{"compound": "clean TiN(100) after substituting O for N at 1.4 nm⁻²", "system": "recoil ejection of O from the surface, 8.929 eV O recoil perpendicular to and away from the surface, site 0.14 Å below the outermost atom, 5 O–Ti surface bonds, cell area 0.71 nm², 0 K, one run", "method": "r2SCAN molecular dynamics", "outward z-displacement of O at time 5.25 fs [Å]": 0.54, "outward z-displacement of O at time 10.77 fs [Å]": 1.08, "outward z-displacement of O at time 15.81 fs [Å]": 1.52, "outward z-displacement of O at time 22.83 fs [Å]": 2.05, "outward z-displacement of O at time 31.69 fs [Å]": 2.58, "outward z-displacement of O at time 41.08 fs [Å]": 3.02}